Simulation summary

tetragonal MgAl₂Te₄ [I-4, #82]
functional: r2SCAN+rVV10 with the gap of HSE06, with independent particles
largest principal value of the long-wavelength refractive index n∞: 2.55
WDD single-effective-oscillator energy Eo: 5.3 eV

monoclinic Lu₂ScAlO₆ [P2₁/c, #14]
functional: r2SCAN with the gap of HSE06, with independent particles
largest principal value of the long-wavelength refractive index n∞: 1.98
WDD single-effective-oscillator energy Eo: 11.2 eV

orthorhombic SrCaSn₂O₆ [Pmmn, #59]
functional: r2SCAN with the gap of HSE06, with independent particles
largest principal value of the long-wavelength refractive index n∞: 1.95
WDD single-effective-oscillator energy Eo: 10.0 eV

monoclinic Ga₅Al₁₀Sb₈As₇ [C2, #5]
functional: r2SCAN+rVV10 with the gap of HSE06, with independent particles
largest principal value of the long-wavelength refractive index n∞: 3.19
WDD single-effective-oscillator energy Eo: 4.1 eV

Al2TeO6 [P42/mnm]
functional: r2SCAN with the gap of HSE06, with independent particles
largest principal value of the long-wavelength refractive index n∞: 1.89
WDD single-effective-oscillator energy Eo: 11.7 eV

SnGeSi2 [I-42d]
functional: r2SCAN with the gap of HSE06, with independent particles
largest principal value of the long-wavelength refractive index n∞: 3.64
WDD single-effective-oscillator energy Eo: 3.6 eV

monoclinic Hf₂SnO₆ [P2₁/c, #14], gap: HSE06
functional: r2SCAN with the gap of HSE06, with independent particles
largest principal value of the long-wavelength refractive index n∞: 2.06
WDD single-effective-oscillator energy Eo: 10.2 eV

triclinic In₄Al₁₅BAs₂₀ [P1, #1]
functional: r2SCAN+rVV10 with the gap of HSE06, with independent particles
largest principal value of the long-wavelength refractive index n∞: 2.99
WDD single-effective-oscillator energy Eo: 4.8 eV

tetragonal ordered Hf₀.₅Zr₀.₅O₂ [P-4m2, #115]
functional: r2SCAN with the gap of HSE06, with independent particles
largest principal value of the long-wavelength refractive index n∞: 2.16
WDD single-effective-oscillator energy Eo: 10.1 eV

monoclinic Ba₂TiO₄ [P2₁/c, #14]
functional: r2SCAN with the gap of HSE06, with independent particles
largest principal value of the long-wavelength refractive index n∞: 1.93
WDD single-effective-oscillator energy Eo: 9.6 eV

tetragonal ZrSiO₄ [I4₁/amd, #141]
functional: r2SCAN with the gap of HSE06, with independent particles
largest principal value of the long-wavelength refractive index n∞: 1.93
WDD single-effective-oscillator energy Eo: 11.2 eV

orthorhombic LiInTi₂O₆ [Pmc2₁, #26]
functional: r2SCAN with the gap of HSE06, with independent particles
largest principal value of the long-wavelength refractive index n∞: 2.22
WDD single-effective-oscillator energy Eo: 7.8 eV

Bi2Ti4O11 [C2/c]
functional: r2SCAN with the gap of HSE06, with independent particles
largest principal value of the long-wavelength refractive index n∞: 2.37
WDD single-effective-oscillator energy Eo: 7.0 eV

monoclinic BaLaLuTiO₆ [Pc, #7], gap: G0W0
functional: r2SCAN with the gap of G0W0@r2SCAN, with independent particles
largest principal value of the long-wavelength refractive index n∞: 2.08
WDD single-effective-oscillator energy Eo: 9.5 eV

trigonal MgBe₂N₂ [P-3m1, #164], gap: G0W0
functional: r2SCAN with the gap of G0W0@r2SCAN, with independent particles
largest principal value of the long-wavelength refractive index n∞: 2.02
WDD single-effective-oscillator energy Eo: 11.5 eV

hexagonal Li₂S [P6₃/mmc, #194]
functional: r2SCAN with the gap of HSE06, with independent particles
largest principal value of the long-wavelength refractive index n∞: 2.02
WDD single-effective-oscillator energy Eo: 8.0 eV